DFT results

At the r2SCAN+rVV10 with HSE06 band edges level, cubic ZrO2(110) on top of cubic In2O3(110) shows a VBO (ZrO2 relative to In2O3) of 0.34 eV and a CBO (ZrO2 relative to In2O3) of 2.73 eV. According to r2SCAN+rVV10 with HSE06 band edges, tetragonal CuInS2(110) on top of cubic GaAs(110) has a VBO (CuInS2 relative to GaAs) of -0.54 eV. According to r2SCAN+rVV10 with HSE06 band edges, P-4m2 Si3Ge(112) [diamond structure (110)] on P31c Si3N4(10-10) has a VBO (Si3Ge relative to Si3N4) of 2.09 eV and a CBO (Si3Ge relative to Si3N4) of -3.22 eV. At the r2SCAN+rVV10 with HSE06 band edges level, cubic AgBr(100) on top of tetragonal SrS2(112) shows a VBO (AgBr relative to SrS2) of -0.86 eV and a CBO (AgBr relative to SrS2) of -1.29 eV. According to r2SCAN+rVV10 with HSE06 band edges, orthorhombic Si2N2O(110) on top of trigonal La2O2S(0001) has a VBO (Si2N2O relative to La2O2S) of -0.08 eV and a CBO (Si2N2O relative to La2O2S) of 2.49 eV. At the r2SCAN+rVV10 with HSE06 band edges level, tetragonal HgCdTe2(100) [zincblende (110)] on top of tetragonal Ga2AsP(100) [zincblende (110)] shows a VBO (HgCdTe2 relative to Ga2AsP) of 0.16 eV and a CBO (HgCdTe2 relative to Ga2AsP) of -1.16 eV. According to r2SCAN+rVV10 with HSE06 band edges, cubic Li2S(111) on top of cubic Na2Se(111) has a VBO (Li2S relative to Na2Se) of -0.58 eV and a CBO (Li2S relative to Na2Se) of 0.80 eV. According to r2SCAN+rVV10 with HSE06 band edges, Pmn21 Cu2ZnSiS4(110) on P42/mnm NiF2(100) has a VBO (Cu2ZnSiS4 relative to NiF2) of 3.12 eV and a CBO (Cu2ZnSiS4 relative to NiF2) of -0.17 eV. At the r2SCAN+rVV10 with HSE06 band edges level, half-Heusler YNiSb(110) on top of tetragonal Ga2AsP(112) [zincblende (110)] shows a VBO (YNiSb relative to Ga2AsP) of 0.50 eV and a CBO (YNiSb relative to Ga2AsP) of -0.86 eV. At the r2SCAN+rVV10 with HSE06 band edges level, F-43m CdSe(110) on P-4m2 CdZnTe2(100) [zincblende (110)], fit 2 (remark: not checked against measurements) shows a VBO (CdSe relative to CdZnTe2) of -0.85 eV and a CBO (CdSe relative to CdZnTe2) of -0.99 eV. At the r2SCAN+rVV10 with HSE06 band edges level, cubic Cs2PbCl6(100) on top of rhombohedral Ga2O3(01-12) shows a VBO (Cs2PbCl6 relative to Ga2O3) of -0.19 eV and a CBO (Cs2PbCl6 relative to Ga2O3) of -2.40 eV. According to r2SCAN+rVV10 with HSE06 band edges, Fddd RuGa2(010) on P41212 TeO2(101) has a VBO (RuGa2 relative to TeO2) of 2.60 eV and a CBO (RuGa2 relative to TeO2) of -0.94 eV.